When the gas-phase ion-pair formation e⁻ + Ti(OEt)2 → Ti(OEt)⁺ + OEt⁻ + e⁻ is calculated with CCSD(T)//ωB97X-D3(BJ) (remark: not checked against measurements), the thermochemical threshold energy at 0 K is 9.54 eV.